First-principles data

compound	symmetry	theory	clean-limit depairing current density [MA/cm²]
HfZrC$_2$	No. 123	derived from Eliashberg theory (on r²SCAN's linear response, with PBEsol's spin-orbit correction)	0.00